Calculations on the (001) surface of BaY3Ru (space group Pmma) (13.3 Å film) with r²SCAN+SOC yield a N(E) within ~0.2 eV of EF of 1.040 states/eV per atom.

With DFT-PBEsol, we obtain for the V_Cu⁰ defect in Ag2 Al1 Cu1 (space group #10) (32-atom cell, μi = μi(pure element)) an energy of formation of 0.70 eV.

Calculations on Al1 La2 O6 Ru1 (space group #148) with SevenNet-0 (machine-learned potential) yield an isotropic shear modulus μ (Hill approximation) of 40.86 GPa, a Young's modulus (Voigt–Reuss–Hill average) of 113.7 GPa, a C11 of 237.3 GPa, a C12 of 171.4 GPa, a C13 of 131.0 GPa and a C33 of 235.4 GPa.

With PET-OMat-S (machine-learned potential), we obtain for the Taᵢ⁰ defect in S3 Se5 Ta1 W3 (space group #8) (24-atom cell, μi = μi(pure element)) (remark: doubtful: it includes the strain energy of another functional's geometry) an energy of formation of 1.71 eV.

With r²SCAN+rVV10, we obtain for the (311) surface of Nb1 Rh3 (space group #221) (thickness t = 4.6 Å) a surface energy of 3.14 J/m^2.

With DFT-PBEsol, we obtain for the Mg_La⁰ defect in La2 Mg1 Sn9 (space group #123) (24-atom supercell) a N(E) within ~0.4 eV of EF of 0.502 states/eV per atom.

Calculations on the (101̄0) surface of Ga1 La1 Pt2 (space group #194) (thickness t = 15.2 Å) with DFT-HSE06 yield a N(E) within ~0.2 eV of EF of 0.440 states/eV per atom.

Calculations on the (001) surface of Au1 Ca4 Pt1 (space group #15) (thickness t = 5.5 Å) with SevenNet-0 (machine-learned potential) yield a surface energy of 0.38 J/m^2.

Calculations on the (100) surface of Ag2 Pt1 (space group #10) (thickness t = 6.9 Å) with r²SCAN+SOC yield a work function of 4.76 eV.

Calculations on rhombohedral MoB₂ with OFR2 yield a N(E) within ~0.4 eV of EF of 0.294 states/eV per atom.

With DFT (LDA), we obtain for the (100) surface of Co4 Ir1 Rh2 (space group #12) (thickness t = 4.2 Å) (remark: doubtful: it includes the strain energy of another functional's geometry) a surface energy of 3.03 J/m^2.

Calculations on Cs3 F1 O4 Te1 (space group #215) with DFT-r2SCAN yield a computed largest spacing between adjacent energy levels near the Fermi level of 3.842 eV and a computed E_gap (HOMO-LUMO) of 3.842 eV.

With r²SCAN+rVV10, we obtain for the Te_S⁰ defect (site 2 of 3) in Cd2 Pb2 S3 Te1 (space group #6) (32-atom cell, μi = μi(pure element)) an energy of formation of 0.75 eV.

Calculations on a neutral B interstitial in Ti5Se8 (space group C2/m) (26-atom cell) with DFT-r2SCAN yield a N(E) within ~0.4 eV of EF of 0.608 states/eV per atom.

With HSE06+D3(BJ), we obtain for Br6 Ca1 Th1 (space group #51) a computed largest spacing between adjacent energy levels near the Fermi level of 3.249 eV and a computed E_gap (HOMO-LUMO) of 3.249 eV.

Calculations on Ni2 Se3 Te1 (space group #166) with r²SCAN+D3(BJ) yield a unit cell dimension a of 7.100 Å, a c of 16.63 Å, a volumetric mass density of 6.612 g/cc, an average nearest-neighbor distance of 2.400 Å and a mean interlayer d-spacing of 5.544 Å.